| Crystal | System | Functional | Remark | Result |
|---|---|---|---|---|
| elementary step *Zn(C2H5)2 + *MoO2F2 → *Zn(C2H5)2F + *MoO2F on the Mo(110) surface | - | harmonic transition-state theory on optB88-vdW//rev-vdW-DF2 | the same calculation in rev-vdW-DF2 missed its lab check on barriers; a bond is so stretched that an adsorbate may be little more than its pieces; a lower path, on which other bonds change too, may exist; only an estimate, as no saddle converged | log10 of the backward rate constant in s⁻¹ (300 °C, per site at unit coverages) 6.8 |
| the reaction HN(CH3)2* → N(CH3)2* + H* on Si-terminated tetragonal MoSi2(112) precovered with 14.5 Si per nm² | 1.24 nm² cell | harmonic transition-state theory on optB88-vdW//rev-vdW-DF2 | the same calculation in rev-vdW-DF2 missed its lab check on clean surfaces' barriers; the layer is metastable | log10 of the backward rate constant in s⁻¹ (300 °C, per site at unit coverages) -0.5; log10 of the reaction probability per collision from the gas (300 °C) 0.0 |
| formation of Al(N(CH3)3)* and H* from AlH(N(CH3)3)* on the (0001) face of cobalt | - | harmonic transition-state theory on r2SCAN+rVV10//rev-vdW-DF2 | the same calculation in rev-vdW-DF2 missed its lab check on barriers | log10 of the backward rate constant in s⁻¹ (300 °C, per site at unit coverages) 11.4 |
| the reaction SiI3* → SiI2* + I* on Co/Si-terminated CoSi(100) precovered with 7.7 O per nm² | 1.17 nm² cell | harmonic transition-state theory on r2SCAN+rVV10//rev-vdW-DF2 | the same calculation in rev-vdW-DF2 missed its lab check on clean surfaces' barriers; the surface itself rearranges; the energy of spin polarization is rev-vdW-DF2's; the layer rearranges into a lower form than its reference; the layer rearranges into a higher form than its reference, and a lower one may exist; the layer has a lower arrangement that the search missed; the saddle has no imaginary mode on a rigid slab; the slab's lower magnetic state isn't used; may be too fast, as any rise to the separated fragments isn't counted | log10 of the backward rate constant in s⁻¹ (300 °C, per site at unit coverages) 3.6 |
| the reaction AlH(CH3)2* + TiI4* → AlH(CH3)2I* + TiI3* on Al-terminated Al3Ti(110) | - | harmonic transition-state theory on r2SCAN+rVV10//rev-vdW-DF2 | the same calculation in rev-vdW-DF2 missed its lab check on barriers; a bond is so stretched that an adsorbate may be little more than its pieces; may include the slab's own magnetism | log10 of the backward rate constant in s⁻¹ (300 °C, per site at unit coverages) 10.7 |
| decomposition of surface-bound SiH3OH to surface-bound SiH2OH and hydrogen adatom on Ru(10-15) | - | harmonic transition-state theory on optB88-vdW//rev-vdW-DF2 | the same calculation in rev-vdW-DF2 missed its lab check on barriers; a bond is so stretched that an adsorbate may be little more than its pieces; it probably has a faster way to split; no saddle, as the path falls straight to the products; a reactant or product has no intact minimum | log10 of the backward rate constant in s⁻¹ (300 °C, per site at unit coverages) 10.7 |
| the reaction Ti(NH3)Cl4* → TiCl4* + NH3* on N/Ti-terminated TiN(100) | - | harmonic transition-state theory on rev-vdW-DF2 | this method missed its lab check on barriers; a lower minimum than the products' lies just after the saddle; only an estimate, as no saddle converged | log10 of the backward rate constant in s⁻¹ (300 °C, per site at unit coverages) 8.0 |
| dissociation of adsorbed SiFI2 into SiI2* and F* on Si-terminated t-WSi2(112) (tetragonal) | - | harmonic transition-state theory on rev-vdW-DF2 | this method missed its lab check on barriers; a pose with a barely broken bond is lower | log10 of the backward rate constant in s⁻¹ (300 °C, per site at unit coverages) 1.7 |
| TiCl4* + SiH3* → TiCl3* + SiH3Cl* step on the (111) surface of C54-phase TiSi2 with Si termination | - | harmonic transition-state theory on optB88-vdW//rev-vdW-DF2 | the same calculation in rev-vdW-DF2 missed its lab check on barriers; a pose with a barely broken bond is lower; further bonds break past the saddle | log10 of the backward rate constant in s⁻¹ (300 °C, per site at unit coverages) 7.9 |
| Al(CH3)3* → Al(CH3)2* + CH3* on Al/Ir-terminated IrAl(110) | - | harmonic transition-state theory on RPBE//rev-vdW-DF2 | the path may not begin at the reactant's pose; no saddle was found on the path | log10 of the backward rate constant in s⁻¹ (300 °C, per site at unit coverages) 10.8; log10 of the reaction probability per collision from the gas (300 °C) 0.0 |
| reaction [CH3][N]1[SiH]2[N]([CH3])[C]12[CH3]* → cyclo[C(CH3)N(CH3)SiHN(CH3)]* on Ir(111) | - | harmonic transition-state theory on r2SCAN+rVV10//rev-vdW-DF2 | the same calculation in rev-vdW-DF2 missed its lab check on barriers; it probably has a faster way to split; further bonds break past the saddle | log10 of the backward rate constant in s⁻¹ (300 °C) 4.3; log10 of the reaction probability per collision from the gas (300 °C) 0.0 |
| the reaction O3* → O2* + O* on Rh(111) precovered with 4.0 Cl per nm² | 1.01 nm² cell | harmonic transition-state theory on RPBE//rev-vdW-DF2 | a stray imaginary mode, so a lower structure may lie near; no saddle was found on the path | log10 of the backward rate constant in s⁻¹ (300 °C, per site at unit coverages) -5.5; log10 of the reaction probability per collision from the gas (300 °C, if the layer doesn't block it) 0.0 |
| the reaction TaCl5* + AlCl2* → TaCl4* + AlCl3* on Al-terminated Al3Ta(110) | - | harmonic transition-state theory on optB88-vdW//rev-vdW-DF2 | the same calculation in rev-vdW-DF2 missed its lab check on barriers; the program warned about an electronic state | log10 of the backward rate constant in s⁻¹ (300 °C, per site at unit coverages) -0.8 |
| the reaction CH2CHC* → CHCHC* + H* on Mo/N-terminated β-Mo2N(001) | - | harmonic transition-state theory on optB88-vdW//rev-vdW-DF2 | the same calculation in rev-vdW-DF2 missed its lab check on barriers | log10 of the backward rate constant in s⁻¹ (300 °C, per site at unit coverages) 5.9 |
| CH2C(O)CHCC_ad → CH2CCHCC_ad + O_ad on the (010) facet of ScSi terminated by both Sc and Si (axis lengths c < a < b) | - | harmonic transition-state theory on r2SCAN+rVV10//rev-vdW-DF2 | the same calculation in rev-vdW-DF2 missed its lab check on barriers; the program warned about an electronic state | log10 of the backward rate constant in s⁻¹ (300 °C, per site at unit coverages) 0.9 |
| surface step AlH(CH3)2Cl* + RhCl2* → Al(CH3)2Cl* + RhHCl2* on the Al/Rh-terminated (110) face of RhAl | - | harmonic transition-state theory on RPBE//rev-vdW-DF2 | close to its periodic image, so may depend on the cell's size; only an estimate, as no saddle converged; further bonds break past the saddle | log10 of the backward rate constant in s⁻¹ (300 °C, per site at unit coverages) 8.1 |
| reaction Pt(MeCp)(CH3)3* → Pt(CH3)3* + (MeCp)* on Pt(111) | - | harmonic transition-state theory on RPBE//rev-vdW-DF2 | - | log10 of the backward rate constant in s⁻¹ (300 °C, per site at unit coverages) -6.6; log10 of the reaction probability per collision from the gas (300 °C) -13.6 |
| surface reaction CuI(ads) → Cu(ads) + I(ads) on Al-terminated θ-CuAl2(001) | - | harmonic transition-state theory on r2SCAN+rVV10//rev-vdW-DF2 | the same calculation in rev-vdW-DF2 missed its lab check on barriers; the surface itself rearranges; the saddle has no imaginary mode on a rigid slab | log10 of the backward rate constant in s⁻¹ (300 °C, per site at unit coverages) 11.3 |
| dissociation of adsorbed SiHF into SiF* and H* on Si-terminated TaSi2(10-12) | - | harmonic transition-state theory on optB88-vdW//rev-vdW-DF2 | the same calculation in rev-vdW-DF2 missed its lab check on barriers | log10 of the backward rate constant in s⁻¹ (300 °C, per site at unit coverages) 10.7 |
| reaction RuCp2* → Ru(cyclo[CCHCHCHCH])(Cp)* + H* on Ru/Si-terminated CsCl-type RuSi(110) | - | harmonic transition-state theory on RPBE//rev-vdW-DF2 | the barrier may be too low, as DFT didn't follow the whole path | log10 of the backward rate constant in s⁻¹ (300 °C, per site at unit coverages) 7.2; log10 of the reaction probability per collision from the gas (300 °C) -12.8 |
| H-elimination step SiH2OCH(CH2N(CH3)2)(CH3)(ad) → SiHOCH(CH2N(CH3)2)(CH3)(ad) + H(ad) on the Ni/Si termination of NiSi(111) | - | harmonic transition-state theory on optB88-vdW//rev-vdW-DF2 | the same calculation in rev-vdW-DF2 missed its lab check on barriers; the surface itself rearranges; the barrier may be too low, as DFT didn't follow the whole path | log10 of the backward rate constant in s⁻¹ (300 °C, per site at unit coverages) 7.4 |
| AlFI2(ads) → AlFI(ads) + I(ads) on NiAl(110) with mixed Al/Ni termination | - | harmonic transition-state theory on r2SCAN+rVV10//rev-vdW-DF2 | the same calculation in rev-vdW-DF2 missed its lab check on barriers | log10 of the backward rate constant in s⁻¹ (300 °C, per site at unit coverages) 9.8; log10 of the reaction probability per collision from the gas (300 °C) 0.0 |
| reaction CH2C* → CH2* + C* on Si-terminated HfSi(210) (axes b < c < a) | - | harmonic transition-state theory on rev-vdW-DF2 | this method missed its lab check on barriers; the surface itself rearranges | log10 of the backward rate constant in s⁻¹ (300 °C, per site at unit coverages) 1.7 |
| reaction between surface-bound Al(C2H5) and H that leaves Al and C2H6 adsorbed on a RuAl(100) surface terminated by aluminum | - | harmonic transition-state theory on optB88-vdW//rev-vdW-DF2 | the same calculation in rev-vdW-DF2 missed its lab check on barriers | log10 of the backward rate constant in s⁻¹ (300 °C, per site at unit coverages) -2.0 |